{"compound": "pyrochlore Ca2O7Sb2", "method": "DFT-r2SCAN", "magnetization M [Bohr magnetons per atom]": 0.00}
{"compound": "FeB-type CuYb", "method": "r²SCAN+rVV10", "magnetization M [Bohr magnetons per atom]": 0.00}
{"compound": "KLiSe", "space_group": "P4/nmm", "method": "r²SCAN+rVV10", "magnetization M [Bohr magnetons per atom]": 0.00}
{"compound": "CuPt2Sr2", "space_group": "Immm", "method": "DFT-r2SCAN", "magnetization M [Bohr magnetons per atom]": 0.00}
{"compound": "BiInO2", "space_group": "P6_3/mmc", "method": "DFT-r2SCAN", "magnetization M [Bohr magnetons per atom]": 0.00}
{"compound": "chalcopyrite ZnSiP2", "space_group": "I-42d", "method": "r²SCAN+rVV10", "magnetization M [Bohr magnetons per atom]": 0.00}
{"compound": "CuIn3Se5", "space_group": "P1", "method": "r²SCANh", "magnetization M [Bohr magnetons per atom]": 0.00}
{"compound": "GaNiSi", "space_group": "F-43m", "method": "DFT-r2SCAN", "magnetization M [Bohr magnetons per atom]": 0.00}